Simulation summary

Calculations on the point defect Al_{Pb} (site 1 of 5) in Pb5 S5 Se2 Sn2 [Cm, #8] (1 out of 15) with r2SCAN yield a ΔE_sub of 0.27 eV. With PBEsol, we obtain for the point defect Au_{Pd} (site 1 of 2) in D022 VPd3 (1 out of 24) (remark: doubtful) a ΔE_sub of 0.08 eV. Calculations on the point defect Te_{S} (site 5 of 5) in Hg1 S5 Se1 Zn5 [P3m1, #156] (1 out of 20) with vdW-DF2 (remark: doubtful: it includes the strain energy of another functional's geometry) yield a ΔE_sub of 1.24 eV. With HSE06, we obtain for the point defect Se_{Sn} in rutile SnO2 [P4_2/mnm, #136] (1 out of 8) a ΔE_sub of 4.83 eV. With r2SCAN, we obtain for the point defect In_{Ga} (site 1 of 2) in Al4 As7 Ga3 [I-4m2, #119] (1 out of 6) a ΔE_sub of 0.27 eV. Calculations on the point defect Cu_{Ni} in Ni6 Sc1 Si6 [P-31m, #162] (1 out of 18) with LDA (remark: doubtful: it includes the strain energy of another functional's geometry) yield a ΔE_sub of 1.00 eV. Calculations on the point defect Ga_{Zr} in O1 Zr3 [R-3c, #167] (1 out of 24) with r2SCAN yield a ΔE_sub of 0.74 eV. Calculations on V substituting for Mo in A15 Mo3Ge [Pm-3n] (1 in 24) with PET-MAD-S 1.6 (machine-learned potential) yield a ΔE_sub of -0.53 eV. With r2SCAN, we obtain for the point defect Ag_{Mn} (next to 1 Fe, 1 Mn, 8 Ni and 2 Pt) in Fe3 Mn2 Ni8 Pt3 [Pm, #6] (1 out of 4) a ΔE_sub of 1.53 eV. With PET-MAD-S 1.6 (machine-learned potential), we obtain for Sn substituting for Nb (site 2 of 2) in Ta2Nb3VN6 [P-6m2] (1 in 12) a ΔE_sub of 5.04 eV. With LDA, we obtain for the point defect O_{N} (site 1 of 6) in ordered In0.625Al0.375N [Pm, #6] (1 out of 16) (remark: doubtful: it includes the strain energy of another functional's geometry) a ΔE_sub of -1.79 eV. With LDA, we obtain for Ga substituting for Cd (next to 3 S and 1 Se) in Cd6S4SeTe [P1] (1 in 24) (remark: doubtful: it includes the strain energy of another functional's geometry) a ΔE_sub of 0.50 eV.